When Ni2Cu3 (Immm) is calculated with GGA-PBE, the density of states within about 0.2 eV of the Fermi level is 0.906 states/eV per atom, the spin polarisation near the Fermi level is -36.71 % and the largest spin moment on one atom is 0.199 μB. We ran r²SCAN on a neutral Pd-site vacancy in PdNiAs (P31m) (supercell size: 27 atoms, reference: pure elements) (remark: doubtful: it includes the strain energy of another functional's geometry) and found that its defect formation energy is 0.4 eV. We ran GGA-PBE on GeSi<sub>5</sub> (Imm2) (remark: doubtful) and found that its mean electronic relative permittivity is 13.64 and its long-wavelength refractive index (mean over directions) is 3.693. We ran HSEsol on rhombohedral AlInGa2S6 (#146) (remark: doubtful) and found that its calculated widest gap near the Fermi level is 2.244 eV and its calculated gap between filled and empty levels is 2.244 eV. We ran HSE on a (001) surface slab of AgCl (film thickness ~11 Å) and found that its calculated band gap is 2.6 eV. When orthorhombic FeCoTe2 (#44) is calculated with GGA-PBEsol, the net moment is 0.4 μB per atom. When a neutral Mg-on-Zn antisite in MgZnO<sub>2</sub> (P-4m2) (supercell size: 64 atoms, reference: pure elements) is calculated with SevenNet-0 (machine-learned potential), the defect formation energy is -2.4 eV. When Y<sub>4</sub>P<sub>3</sub>N (Pm-3m) is calculated with GGA-PBE, the shear modulus (Hill average) is 66.71 GPa, the Young's modulus (Hill average) is 161.7 GPa, the highest zone-centre vibration of the computed cell is 316.4 cm⁻¹, the Poisson's ratio (Hill average) is 0.212, the longitudinal speed of sound in a polycrystal is 6.307 km/s and the transverse speed of sound in a polycrystal is 3.815 km/s.